DFT results

formula & space group & case & method & remark & result \\
\hline
neutral Ne atom interacting with a neutral Ti atom in vacuum & - & most stable electronic state found, plus sign indicates excess positive charge on the Ti side & scalar-relativistic r²SCAN & - & dipole moment μ at an interatomic distance of 0.4 Å 2.87 D; dipole moment μ at an interatomic distance of 0.45 Å 0.97 D; dipole moment μ at an interatomic distance of 0.5 Å 0.88 D; dipole moment μ at an interatomic distance of 0.6 Å 1.17 D; dipole moment μ at an interatomic distance of 0.7 Å 0.97 D; dipole moment μ at an interatomic distance of 0.8 Å 0.30 D \\
the reaction Ti(CH3)Cl2* + AlH3Cl* → TiH(CH3)Cl2* + AlH2Cl* on Al-terminated Al3Ti(110) & - & - & optB88-vdW//rev-vdW-DF2 & the same calculation in rev-vdW-DF2 missed its lab check & activation energy relative to the separately adsorbed reactants 0.27 eV \\
SiO2 on fully relaxed (001) Si0.5Ge0.5 & - & Si atom (bonded to 2 O at 1.62 to 1.65 Å, 1 Si at 2.37 Å and 1 Ge at 2.44 Å; 1.0 Å into the Si0.5Ge0.5 from the interface) in a stack & PBEsol ΔSCF on HSE06 geometries & atoms' shifts narrowly missed their lab check; one small model of the interface; the alloy is an ordered stand-in; the frozen core made Si's shifts 12% too large in test molecules & ΔBE(Si 2p) vs. the Si0.5Ge0.5 interior mean 1.74 eV; Si 2p BE shift due to initial-state effects, relative to the average BE inside the Si0.5Ge0.5 1.10 eV; final-state contribution to the Si 2p core-level shift relative to the mean line inside the Si0.5Ge0.5 0.64 eV \\
LiIrAl2 & Fm-3m & - & r²SCAN with spin–orbit coupling & not checked against measurements & SF, summed over both spins 34.3 Å⁻²; average carrier speed at the Fermi level 8.48 ×10⁵ m/s; electronic density of states at the Fermi energy, N(EF) 0.376 states/(eV atom) \\
a-Ga-Zn-O (cation ratio Ga:Zn = 5:1) & - & O atom (bonded to 3 Ga at 1.84 to 1.89 Å), quenched structure 1, no defects & r²SCAN & such values missed their lab check; a learned potential made the glass & ¹⁷O quadrupole coupling constant (C_Q) 5.06 MHz; asymmetry parameter η of the electric field gradient tensor 0.68 \\
surface reaction CH3C(O)O(ads) + O(ads) → CH2C(O)O(ads) + OH(ads) on Ir(111) & - & - & optB88-vdW//rev-vdW-DF2 & not checked against measurements & reaction energy at infinite separation of the adsorbed species 0.74 eV \\
PtBaGe3 & I4mm & structure optimized with r2SCAN & r²SCAN & - & resistivity–mean free path product for transport along a, constant-λ approximation 16.6 ×10⁻¹⁶ Ω m²; ρ₀λ product along c (constant mean free path approximation) 21.9 ×10⁻¹⁶ Ω m²; ρλ (constant λ, from direction-averaged σ) 18.1 ×10⁻¹⁶ Ω m² \\
AlCpI adsorbed on Al/Sc-terminated Al3Sc(111) & - & - & r²SCAN+rVV10//rev-vdW-DF2 & the same calculation in rev-vdW-DF2 missed its lab check & formation energy taking Al(s), CH4(g), HI(g) and H2(g) as the reference states 3.92 eV \\
CH3C adsorbed on the Si-terminated NbSi2(10-12) surface & - & - & rev-vdW-DF2 & - & net Bader charge of the adsorbate -1.63 e; work function shift on adsorption at 1 adsorbate per 1.53 nm² -0.15 eV; maximum harmonic vibrational wavenumber of the adsorbate 2972 cm⁻¹ \\
MoO2Cl2* → MoO2Cl* + Cl* on Mo(110) precovered with 10.7 Si/nm² & - & A = 1.12 nm² & harmonic transition-state theory on r²SCAN+rVV10//rev-vdW-DF2 & the same calculation in rev-vdW-DF2 missed its lab check on clean surfaces' barriers; may be too fast, as any rise to the separated fragments isn't counted & log10 of the reactive sticking probability at 300 °C 0.0 \\
GaN(10-10) (clean surface) & - & C atom (in C5H7O2; bonded to H and 2 C) of reacted acetylacetone (enol) (split into C5H7O2 (on Ga) and H (on N)), coverage = 1.01/nm2 & HSE06 ΔSCF on r²SCAN+rVV10 geometries & its lab check passed, but had no case like this; other products may be lower & C 1s binding energy (referenced to the vacuum level of the adsorbate-free surface, calibrated to one measured line) 289.22 eV \\
reduced-density amorphous InGaZnO4 (ρ = 5.53 g cm⁻³) & - & H atom (neighbours Zn at 1.66 Å (which has 3 O), Ga at 1.71 Å (4 O); nearest O at 2.45 and 2.51 Å) at an O vacancy holding one H (charge -1; as H on metal; the missing O was bonded to 1 In, 1 Ga and 2 Zn; nearest metals Zn at 1.9 Å, Ga at 1.9 Å, In at 2.3 Å, Zn at 2.4 Å and Ga at 3.5 Å) & LAK on r²SCAN geometries & such values missed their lab check, which had only other elements; a learned potential made the glass; it may ionize in a larger cell; metals trap two of the electrons, and in HSE06 such forms are almost never as stable as charge +1 & ²H quadrupole coupling constant C_Q 0.093 MHz; asymmetry parameter η of the electric field gradient tensor 0.09 \\
Σ3 [1-10] asymmetric tilt grain boundary with (55-1)/(117) boundary planes in fcc Au & - & - & GGA-PBEsol & not checked against measurements & work of separation (W_sep) 2.04 J/m2 \\
rutile TiO2 with 2 Al_Ti and 1 V_O per 16-f.u. cell & - & (110) epilayer commensurately strained on SnO2, most stable atomic arrangement identified, sp. gr. P1 & HSE06 on r²SCAN+rVV10 geometries & not checked against measurements; the rutile cell can't hold a distortion that may lower it; for one orientation of the dopants & calculated Eg 3.70 eV \\
V_O in a-In-Zn-O (In:Zn = 1:3) & - & - & HSE06 (relaxed in HSE06) & a learned potential made the glass; not checked against measurements; the RPA puts such levels lower in energy; leaves out sites that trap nothing; some of its traps are shallow in r2SCAN, and may ionise in a larger cell & σ of ε(+2/0) over sites 0.30 eV; site-to-site variation (standard deviation) of the +2/0 level, after any energetically favourable hop at each charge 0.28 eV; standard deviation among sites of the +2/0 charge transition level, both charge states confined to one site 0.22 eV \\
Li2PtIn & F-43m & r2SCAN structure & r²SCAN + Boltzmann transport with a constant mean free path & this method missed its lab check; the mean Hall coefficient's sign depends on the scattering that is assumed; the bands' parts of the mean Hall coefficient nearly cancel, so unequal scattering could change even its sign & ordinary Hall coefficient R0 in the weak-field limit at 295 K (negative for electron-like carriers) -0.208 ×10⁻¹⁰ m³/C \\
the reaction AlBr3* → AlBr2* + Br* on W(110) & - & - & rev-vdW-DF2 & this method missed its lab check & transition-state energy referenced to the vapor-phase reactant -2.77 eV \\
CO adsorbed on Rh(111) precovered with 4.0 O per nm² & - & 1.01 nm² cell & rev-vdW-DF2 & the search may have missed a lower arrangement of the layer & net Bader charge of the adsorbate -0.08 e; Δφ on adsorption 0.09 eV; maximum harmonic vibrational wavenumber of the adsorbate 2013 cm⁻¹ \\
Si30C10O55H30 model of organosilicate glass (SiCOH) with a methyl-to-silicon ratio of 1:3 & - & one H2O molecule, diffusion bottleneck of a single cell, in an Si10O10 ring, centered 2.58 Å from the closest atom of the guest-free glass, closest contact d(H–O) = 1.86 Å & transition-state theory on r²SCAN+rVV10 & not checked against measurements; the glass is a bond-switching model; uncertain by an order of magnitude or more; a real film may be far more permeable & cell-specific log10 permeability (mol/(m s Pa), dilute gas, T = 200 °C) -15.5; cell-specific log10 permeability (mol/(m s Pa), dilute gas, T = 400 °C) -15.4 \\
Laves phase Bi2Cs & Fd-3m & structure optimized with r2SCAN & r²SCAN with spin–orbit coupling & without dispersion, so weakly bound layers or chains may lie too far apart & Sharvin conductance per unit area through the (001) plane 0.330 ×10¹⁵ S/m²; Sharvin conductance per unit area through the (110) plane 0.334 ×10¹⁵ S/m²; Sharvin conductance per unit area through the (111) plane 0.316 ×10¹⁵ S/m² \\
bare W(110) versus amorphous Si3N4 with 4.3 NH2 and 4.3 NH per nm² & - & initial uptake of MoCl5 after the inhibitor hexafluoroacetylacetone (enol) (100 Pa; a layer with a one-molecule gap in each cell wherever it stays), precursor at 10 Pa & transition-state theory on r²SCAN+rVV10 (no better than guessing on published processes) & this method missed its lab check on sticking probabilities; first steps on ideal surfaces, not a film's selectivity; one patch of a glass that a learned potential made; the slab has a lower form; this approach missed its lab check on selectivity; uptake on Si3N4 is rough; uptake on W(110) may be too high & log10 of the uptake selectivity for W(110) over Si3N4 (ratio of rates) at 250 °C 3.8; log10 of the uptake selectivity for W(110) over Si3N4 (ratio of rates) at 400 °C 4.1; log10 of the uptake selectivity for W(110) over Si3N4 (ratio of rates) at 550 °C 4.2 \\
a-Si:H with 10 at.% H (H12Si108 model) & - & one N2 molecule & PBE0-D3(BJ) on r²SCAN+rVV10 geometries & not checked against measurements; a learned potential made the glass; for the intact gas, which may also react with the glass & ΔE_sol (free gas → lowest-energy site, negative if exothermic, median over 5 cells) 0.00 eV \\
GaN(0001)–Al2O3 interface structure & - & O atom (bonded to 2 Al at 1.69 to 1.71 Å with an angle of 98°; 2.9 Å from the defect's centre; 5.1 Å into the amorphous Al2O3 from the interface at the Ga face (0001) of GaN) at an O vacancy (charge +2; 4.8 Å into the amorphous Al2O3 from the interface at the Ga face (0001) of GaN) in a stack & HSE06 ΔSCF & atoms' shifts narrowly missed their lab check; one small model of the interface; the glass has partly ordered; includes a wider rearrangement of the stack & ΔBE (O 1s, same atom, with defect minus without) -0.43 eV \\
fluorite-type NiSi2 & - & C_Si & r²SCAN & not checked against measurements & principal value of the isotropic elastic dipole tensor, P (positive = expansive) -7.6 eV \\
two-quintuple-layer α-In2Se3 slab with stacking sequence AbBcA-BaCcB and both tetrahedral sides turned away from the van der Waals gap & - & +1% equibiaxial strain, bottom-up stacking notation, uppercase anions & rev-vdW-DF2 with spin-orbit coupling & not checked against measurements & VBM relative to the vacuum level above (at 0.42 of the way from Γ to K) -5.212 eV; proportion of the valence-band-edge state localised in layer 1 from the bottom 51 %; proportion of the valence-band-edge state localised in layer 2 from the bottom 49 %; vacuum-aligned CBM at the Gamma point (top-side vacuum reference) -4.845 eV; wavefunction weight on layer 1 from the bottom at the conduction band edge Ec 49 %; wavefunction weight on layer 2 from the bottom at the conduction band edge Ec 51 % \\
HfO2(-111) (monoclinic, hydroxylated, 2.3 terminal OH nm⁻² + 2.3 bridging OH nm⁻²) & - & surface Hf atom (bonded to 6 O and H; 1.9 Å below the adsorbate-free surface's top heavy atom; one of 2 alike) beside reacted B2H6 (rearranged), coverage = 0.76/nm2 & HSE06 ΔSCF on r²SCAN+rVV10 geometries & its lab check passed, but had no case like this; other products may be lower; less sure for a transition metal in a compound & ΔEB(Hf 4f7/2) relative to the substrate line 0.09 eV \\
hydroxylated bixbyite In2O3(111) (3.4 bridging OH nm⁻²) & - & reaction O-H* + SiH(NMe2)3 → O-SiH(NMe2)2* + HNMe2 (first ligand exchange), surface supercell of 1.78 nm² & transition-state theory on HSE06-D3(BJ)//r²SCAN+rVV10 & r2SCAN+rVV10 missed its lab check on barriers & log10 of the rate constant in s⁻¹ from the adsorbed state at 100 °C 5.4; log10 of the rate constant in s⁻¹ from the adsorbed state at 200 °C 6.8; log10 of the rate constant in s⁻¹ from the adsorbed state at 300 °C 7.7; log10 of the rate constant in s⁻¹ from the adsorbed state at 400 °C 8.3 \\
a-In-Zn-O (cation ratio In:Zn = 2:1) & - & Zn atom (neighbours O at 1.94, 1.95 and 1.97 Å; H at 1.78 Å; nearest metal Zn at 2.97 Å; 1.78 Å from the defect) at an O vacancy holding two H (charge 0; as two H on metals; the missing O was bonded to 2 In and 2 Zn; nearest metals In at 2.1 Å, Zn at 2.2 Å, Zn at 2.3 Å, In at 2.3 Å and Zn at 3.3 Å) & HSE06 ΔSCF on r²SCAN geometries & not checked against measurements; a learned potential made the glass & zinc 2p core-level binding energy minus its mean value in the film without defects 0.11 eV \\
cation-codoped polar orthorhombic Hf0.5Zr0.5O2 containing La (6.25% of cation sites) and Ta (6.25% of cation sites) & - & 0 GPa, Hf14Zr14La2Ta2O64 quasirandom supercell, single configuration & r²SCAN & - & average clamped static dielectric constant 25.8; εa at fixed strain (static, long axis) 22.0; ε22(0), electronic plus ionic, at fixed strain 28.5; static k value along the polar c axis at fixed strain 26.8 \\
4H-SiC & P63mc & vacancy of C next to a vacancy of Si, 4H polytype, charge 0, spin 1, on the hexagonal site of Si and the quasi-cubic site of C, about Cs symmetry, nucleus: Si with 4 C at 1.83 to 1.91 Å, 1.83 Å from the atom with the most spin, mean of 2 alike, the 2nd highest in isotropic coupling's size of 3 such & DD-PBE0 on HSE06 geometries & the ground state is unsure; the isotropic part lacks core polarization & isotropic ²⁹Si hyperfine parameter A_iso 11.3 MHz; anisotropic part b of the silicon-29 hyperfine interaction (where A∥ = a + 2b) 0.12 MHz \\
N2 interstitial in amorphous In-Ga oxide with a cation ratio of In:Ga = 2:1 & - & void-adjacent site where it sits as molecular N2 in charge state 0, neither N bonded to a metal, EF at the CBM, relative to N2 gas & r²SCAN & a learned potential made the glass; not checked against measurements; without dispersion; one site in one model & E_f (q = 0) 0.90 eV \\
methylated a-SiO2 representing SiOCH, with surface densities of 2.8 nm⁻² for Si-CH3 and 1.4 nm⁻² for OH & - & reaction O-H* + MoCl5 → O-MoCl4* + HCl at a full inhibitor layer of bis(dimethylamino)dimethylsilane (bound by SiMe2(NMe2)2 + H* → SiC4H12N* + C2H7N; 0.7 per nm²), at a gas pressure of 10 Pa, in a 1.45 nm² simulation cell & transition-state theory on r²SCAN+rVV10 & not checked against measurements; one patch of a glass that a learned potential made; the slab may have a lower form; with estimated vibrations & Arrhenius activation energy of the gaseous product's desorption step, 400 °C 0.16 eV; log10 of the pre-exponential of the product desorption step in s⁻¹ at 400 °C 13.8; base-10 logarithm of the product desorption rate constant in s⁻¹ at 400 °C 12.6 \\